Within HSE, a vacancy of Si next to interstitial H in 4H-SiC (P63mc) (4H polytype, charge -2, spin 1/2, on the quasi-cubic site of Si, about C1 symmetry, nucleus: Si with 4 C at 1.83 to 1.90 Å, 1.83 Å from the atom with the most spin, the lower in isotropic coupling's size of 2 such) is found to have a ∫(ρ↑ − ρ↓) dV over the atom's Voronoi cell of 0.008 electrons, a l = 0 projected spin population in the atom's PAW sphere of -0.004 electrons, a site-projected net spin of p character (PAW sphere) of -0.008 electrons and a d contribution to the site's PAW-sphere spin magnetisation of 0.011 electrons.
Within harmonic transition-state theory on r²SCAN+rVV10//rev-vdW-DF2, scission of surface-bound CH3N(CH3)CCH into surface-bound N(CH3)2 and CHC on the Al/Ni termination of NiAl(110) (remark: the same calculation in rev-vdW-DF2 missed its lab check on barriers) is found to have a log10(k_1/s⁻¹), forward step, T = 200 °C of 5.5, a log10(k_1/s⁻¹), forward step, T = 300 °C of 6.8, a log10(k_1/s⁻¹), forward step, T = 400 °C of 7.7, a log10 of the reverse rate constant in s⁻¹ at 300 °C, per site at unit coverages of 9.0 and a common logarithm of the reaction probability per molecule striking the surface from the gas at 300 °C of 0.0.
The reaction [C5H7O2]* + Ru(tmm)(CO)3 → [C5H7O2]Ru(tmm)(CO)2* + CO (Ru(tmm)(CO)3 = tricarbonyl(trimethylenemethane)ruthenium) at a full inhibitor layer of acetylacetone (enol) (bound by Hacac → C5H7O2* + H*; 2.6 per nm²) on bare C54-TiSi2(001) (1.57 nm² cell) was studied in rev-vdW-DF2//r²SCAN+rVV10 (remark: not checked against measurements; the slab has a lower form), where its energy of the separated products relative to the separated reactants equals 1.99 eV.
The reaction MoCp2H2 → MoH(C5H5)2* + H* (MoCp2H2 = bis(cyclopentadienyl)dihydridomolybdenum) on hydroxylated monoclinic ZrO2(-111), with 4.5 bridging OH per nm² (1.33 nm² cell) was studied in HSE06-D3(BJ)//r²SCAN+rVV10 (remark: r2SCAN+rVV10 missed its lab check on barriers; includes a rearrangement of the surface), where its surface reaction barrier starting from the adsorbed state equals 2.46 eV.
Within optB88-vdW//r²SCAN+rVV10, the reaction [C4H7O]* + HfI4 → I* + [C4H7O]HfI3* at a full inhibitor layer of butanal (bound by butanal → C4H7O* + ½ H2; 4.0 per nm²) on bare W(110) (1.48 nm² cell) (remark: not checked against measurements; a product has no bond to the surface, and might desorb) is found to have a ΔE_rxn (separated reactants → adsorbed products) of -0.97 eV.
The complex formed by hydrogen in an interstitial position and substitutional nitrogen on the oxygen site in alpha-quartz silicon dioxide (#154) (ground-state structure at each charge state q) was studied in DD-r²SCAN (remark: not checked against measurements), where its relaxation volume in charge state 0 equals 5.2 Å3, its dE_f/dε for biaxial strain in the (001) plane, tension positive, q = 0 equals -27 meV/%, its minimum ∂E_form/∂ε over orientations, uniaxial tension along [100] with lateral relaxation, charge state 0 equals -22 meV/% and its dE_f/dε for uniaxial stress ∥ [100] (ε > 0 in tension, q = 0, max. over orientations) equals -4 meV/%.
A Zn atom (bonded to 4 O; 3.83 Å from the defect) at interstitial H (charge +1; as a hydroxyl; nearest metals Zn at 2.5 Å, Zn at 2.6 Å, In at 2.7 Å, In at 3.0 Å and Zn at 3.3 Å) in amorphous In-Ga-Zn oxide (In:Ga:Zn = 5:1:6) was studied in r²SCAN (remark: not checked against measurements; a learned potential made the glass; without the cell's charged background, about 0.2 eV higher per unit of positive charge; with the core hole its sign may differ), where its initial-state contribution to the Zn 1s binding energy shift from the average over Zn atoms in the defect-free film equals 0.03 eV and its initial-state Zn 1s core-level shift (CLS) from the same atom's binding energy in the pristine structure equals -0.20 eV.
the electrode reaction [RuF(OH)2(H2O)3]⁺ + H⁺ + e⁻ ⇄ [RuF(OH)(H2O)4]⁺ in aqueous media was studied in ωB97M-V/C-PCM//B3LYP-D4 with no outer waters (remark: the same calculation in ωB97M-V/SMD missed its lab check), where its standard reduction potential E° versus the standard hydrogen electrode equals 1.22 V.
Within PBEsol on r²SCAN+rVV10 geometries, the perovskite modification of CaTiO3 ((001)-oriented film under 0% biaxial strain, Pnma phase, pseudocubic axes with a ≤ b) (remark: not checked against measurements) is found to have an average oxygen Born charge along a of -3.14 e, a bb component of the Born effective charge tensor averaged over O sites of -3.14 e and an average c-axis Born charge of oxygen of -3.14 e.
Substitutional nitrogen on the oxygen site in InGaZnO4 (IGZO) (#10) (ordered cations, ground-state configuration in each charge state) was studied in HSE (remark: the supercell may bias an open shell's anisotropy; not checked against measurements), where its CTL (0/-1) referenced to the valence band edge, cell volume changed hydrostatically by -1.5% equals 2.134 eV, its CTL (0/-1) referenced to the valence band edge, cell volume changed hydrostatically by +1.5% equals 2.175 eV, its (0/-1) charge transition level above the VBM at -2% biaxial strain in the (001) plane equals 2.284 eV, its (0/-1) charge transition level above the VBM at +2% biaxial strain in the (001) plane equals 1.990 eV, its (0/-1) charge transition level above the VBM at -1% strain under uniaxial stress along [100] equals 2.180 eV and its (0/-1) charge transition level above the VBM at +1% strain under uniaxial stress along [100] equals 2.131 eV.
Within r²SCAN+rVV10, the SiH4 + chlorinated monoclinic HfO2(-111) system with 2.3 terminal and 6.9 bridging Cl per nm² (molecularly adsorbed at 0.76 per nm²) (remark: not checked against measurements) is found to have an adsorption energy E_ads (negative = exothermic) of -0.18 eV.
Within harmonic transition-state theory on rev-vdW-DF2, the reaction Mo(cyclo[CCHCHCHCHCH])(C6H6)* → Mo(C6H6)* + cyclo[CCHCHCHCHCH]* on Si-terminated Mo3Si(110) (remark: this method missed its lab check on barriers) is found to have a log10(k_1/s⁻¹), forward step, T = 200 °C of 8.1, a log10(k_1/s⁻¹), forward step, T = 300 °C of 8.9, a log10(k_1/s⁻¹), forward step, T = 400 °C of 9.5 and a log10 of the reverse rate constant in s⁻¹ at 300 °C, per site at unit coverages of 3.4.
Within r²SCAN-D4//ωB97X-D3(BJ), the gas-phase dissociative electron attachment e⁻ + B(SH) → B⁻ + SH (remark: not checked against measurements) is found to have a thermochemical threshold at 0 K of 3.49 eV.
Within r²SCAN, amorphous indium gallium zinc oxide (In:Ga:Zn = 2:1:1 in atomic ratio) with interstitial hydrogen (independent structural model 2 with 171 atoms) (remark: a learned potential made the glass; the activation energy is too high, to judge by measurements) is found to have a long-range diffusion barrier relative to the most stable site, q = +1 of 1.20 eV.
Within GGA-PBEsol, monoclinic (P21/c) Hf0.5Zr0.5O2 with Ga on 12.5% of the cation sites and compensating vacancies on 3.12% of the O sites (clamped to the polar phase's (111) plane at +2% biaxial strain, in its own lowest orientation, one quasi-random Hf14Zr14Ga4O62 cell) (remark: not checked against measurements) is found to have a shortest lattice parameter of the pseudocubic cell of 4.911 Å, an intermediate pseudocubic lattice constant of 5.124 Å and a length of the longest pseudocubic cell edge of 5.309 Å.
Within transition-state theory on PBE0-D3(BJ), the gas-phase reaction Hf(OMe)4 + HF → HfF(OMe)3 + MeOH (remark: not checked against measurements; the reactants first form a complex; the barrier from the reactants' complex may be much higher; at the collision or kT/h limit) is found to have a lg(k′/s⁻¹) at 300 °C and 100 Pa coreactant partial pressure, pseudo-first-order of 6.9.
Within r²SCAN with spin–orbit coupling, TaNiP2 (#62) (DFT-r2SCAN optimised structure, b_0 < a_0 < c_0) is found to have a G/A (ballistic) across (111) of 0.294 ×10¹⁵ S/m².
The etch step (*Si)2(*SiCl)GeCl + Cl2(g) → (*Si)2GeCl2 + *SiCl2 (Cl2 breaking the Ge-Si dimer bond) on Si0.5Ge0.5(100) 2×1 with a single Cl bonded to each dimer atom (reactant-state bonds at one Ge centre: r(Ge–Cl) = 2.16 Å, r(Ge–Si) = 2.40/2.41/2.46 Å, cell area = 1.22 nm²) was studied in RPBE//r²SCAN+rVV10 (remark: r2SCAN+rVV10 missed its lab check on barriers; a lower path may exist; one random arrangement of the alloy), where its E(TS) − E(adsorbed state) equals 1.81 eV, its transition state energy with respect to the separated reactants equals 1.92 eV, its backward reaction barrier equals 1.94 eV and its effective barrier, defined as the largest rise from any state to a later state equals 1.92 eV.
Ti-doped Σ11 (113)[1-10] symmetric tilt grain boundary in bcc Mo (0.99 nm² per solute atom) was studied in r²SCAN (remark: only its sign was checked against measurements), where its Rice-Wang change in work of separation per solute atom, solute at its most stable site on either fracture surface (negative if embrittling) equals 0.24 eV and its solute-induced change in work of separation, with the solute at its most stable site on either fracture surface equals 0.04 J m⁻².
Within HISS, amorphous indium gallium zinc oxide (In:Ga:Zn = 2:1:3 in atomic ratio) with interstitial oxygen (at a site where it rests at charge 0 as a peroxide ion, with O bonded to Zn at 1.95 Å, Zn at 2.13 Å, In at 2.24 Å, and O bonded to Zn at 2.02 Å, Ga at 2.16 Å, Zn at 2.47 Å) (remark: a learned potential made the glass; not checked against measurements, and a related check on crystals missed; a single hole may be bound too weakly; one site in one model; a lower form of another sort isn't counted) is found to have a transition level ε(0/-) measured down from the CBM of 0.18 eV and a transition level ε(0/-) measured from the VBM of 2.94 eV.
Vacancy-mediated migration of sodium in TaSi2 (tantalum disilicide) (#180) (replacing silicon, with a silicon-site vacancy as its partner) was studied in r²SCAN, where its Q_B(Na, TS) from Bader charge analysis equals 0.71 e, its local magnetic moment on Na in the transition state equals 0.0 μ_B, its relaxation volume ΔV_rel at the transition state equals 8.7 Å3, its d_min(Na-Si) at the TS equals 2.60 Å and its d_min(Na-Ta) at the TS equals 2.68 Å.
Within PBEsol (partly with r²SCAN force constants) + T-matrix and Boltzmann transport, substitutional tin on the magnesium site in MgO (magnesia) (#225) (neutral defects at 1e20 cm⁻³) (remark: the same calculation in r2SCAN missed its lab check) is found to have an average phonon-defect relaxation rate 1/τ at 2 THz, mass mismatch only of 2.5 ns⁻¹, an average phonon-defect relaxation rate 1/τ at 3 THz, mass mismatch only of 34 ns⁻¹, an average phonon-defect relaxation rate 1/τ at 4 THz, mass mismatch only of 380 ns⁻¹, an average phonon-defect relaxation rate 1/τ at 6 THz, mass mismatch only of 64 ns⁻¹, an average phonon-defect relaxation rate 1/τ at 8 THz, mass mismatch only of 26 ns⁻¹ and an average phonon-defect relaxation rate 1/τ at 12 THz, mass mismatch only of 20 ns⁻¹.
Iron in an interstitial position in silicon-I (ground-state structure at each charge state q) was studied in HSE, where its CTL (+1/0) referenced to the valence band edge, cell volume changed hydrostatically by -1.5% equals 0.697 eV, its CTL (+1/0) referenced to the valence band edge, cell volume changed hydrostatically by +1.5% equals 0.778 eV, its ε(+1/0) − E_VBM at -2% (001) biaxial strain, lowest-energy orientation equals 0.574 eV, its ε(+1/0) − E_VBM at +2% (001) biaxial strain, lowest-energy orientation equals 0.637 eV, its thermodynamic transition level (+1/0) relative to the valence band maximum, uniaxial stress along [110] giving -1% strain, energetically preferred orientation equals 0.651 eV and its thermodynamic transition level (+1/0) relative to the valence band maximum, uniaxial stress along [110] giving +1% strain, energetically preferred orientation equals 0.718 eV.
Within transition-state theory on PBE0-D3(BJ), the gas-phase reaction LiCp + H2O → Li(OH) + CpH (remark: not checked against measurements; the saddle lies below the separated products; the barrier from the reactants' complex may be much higher) is found to have a lg(k′/s⁻¹) at 200 °C and 100 Pa coreactant partial pressure, pseudo-first-order of -2.1, a lg(k′/s⁻¹) at 300 °C and 100 Pa coreactant partial pressure, pseudo-first-order of -0.4 and a lg(k′/s⁻¹) at 400 °C and 100 Pa coreactant partial pressure, pseudo-first-order of 0.9.